Computed values

Mo1 N2 W1 Zr1 (space group Cc), (010) face, 10.4 Å film by r²SCAN+SOC (remark: doubtful: it includes the strain energy of another functional's geometry) → specific surface energy 2.48 J m⁻²
ordered Cd0.4Zn0.6Se (space group R3m), (11-20) face, 6.1 Å film by r²SCAN+D3(BJ)-ATM → specific surface energy 0.49 J m⁻²
ordered Hf1.5Zr0.5Co (space group Pmc21), (110) face, 3.8 Å film by PET-OMat-S (machine-learned potential) → specific surface energy 1.86 J m⁻²
Ag1 C2 Nb4 Sn1 (space group P-6m2), (11-20) face, 7.9 Å film by PBEsol → specific surface energy 2.35 J m⁻²
Cu2Si (space group P-62m), (10-10) surface, 21.9 Å film by r2SCAN → specific surface energy 1.22 J m⁻²
Al2 In1 Ni3 (space group P4/mmm), (110) face, 8.3 Å film by r²SCAN+rVV10 → specific surface energy 1.69 J m⁻²
ordered Rb0.5K2.5P (space group P3m1), (11-20) face, 14.1 Å film by HISS (remark: doubtful: it includes the strain energy of another functional's geometry) → specific surface energy 0.26 J m⁻²
Ga1 Ti3 (space group Pmmn), (100) face, 4.6 Å film by HISS (remark: doubtful: it includes the strain energy of another functional's geometry) → specific surface energy 2.26 J m⁻²
Mg2RhAu (space group P4/mmm), (110) surface, 11.4 Å film by MACE-MPA-0 (machine-learned potential) → specific surface energy 1.05 J m⁻²
CoPdNi3 (space group R3m), (11-20) surface, 5.1 Å film by PBEsol → specific surface energy 2.35 J m⁻²
PtCu (space group I41/amd), (001) surface, 9.5 Å film by WC (remark: doubtful: it includes the strain energy of another functional's geometry) → specific surface energy 2.10 J m⁻²
OII-hafnium oxide, (010) face, 8.2 Å film by SevenNet-0 (machine-learned potential) → specific surface energy 1.13 J m⁻²